Computed values

Formula & Symmetry & observed & Theory & Bulk modulus [GPa] \\
\hline
wurtzite GaN & - & bulk modulus = 210 GPa (hexagonal, Voigt average of measured single-crystal stiffnesses) & PBEsol+D3(BJ) & 184 \\
orthorhombic RhCo2Ni & Pmm2 & - & PET-OMat-S (machine-learned potential) & 155 \\